Calculations on V5Cu (Cmmm) with MACE-MPA-0 (machine-learned potential) yield a shear modulus (VRH average) of 53.83 GPa, a Young's modulus E in the Hill approximation of 144.9 GPa, a Poisson's ratio (Hill) of 0.346, a longitudinal wave speed c_L in a polycrystal of 5.812 km s⁻¹, a polycrystalline shear wave velocity of 2.821 km s⁻¹ and an elastic Debye temperature θ_D of 401.1 K.

Calculations on a (100) film of Rb2CdF2Cl2 (about 9 Å thick (on the ordered crystal's own axes)) with r2SCAN meta-GGA yield an ionisation energy of 6.40 eV.

With HSE06 hybrid DFT, we obtain for Cu-site Cd (Cd(Cu)) in L12 PtCu3 (sublattice concentration 1/24) a substitution energy of -0.25 eV.

With DFT (PBEsol), we obtain for the Nb5Ir4Pd (101) surface (P4/mmm) (5.6 Å thick) an E_surf of 3.02 J m-2.